DFT results

compound & symmetry & case & theory & remark & mean in-plane stress σ$_{∥}$ (positive = tensile) [GPa] \\
\hline
cubic NaPF$_{6}$ (sodium hexafluorophosphate) & Fm$\bar{3}$m & +4.5% isotropic strain within the (001) plane & DFT-PBEsol & - & 1.700 \\
CsCl-type MgAg & - & +4.5% isotropic strain within the (001) plane & DFT (LDA) & doubtful: the k-mesh, or the interpolation on it, may be too coarse & 4.290 \\
zinc-blende ZnS & F-43m & +1.6% biaxial strain in the (001) plane, other dimensions held & DFT-PBEsol & doubtful & 2.385 \\
wurtzite zinc telluride & P6$_{3}$mc & (0001) in-plane biaxial strain of -3.6%, no out-of-plane cell relaxation & AM05 & doubtful & -4.821 \\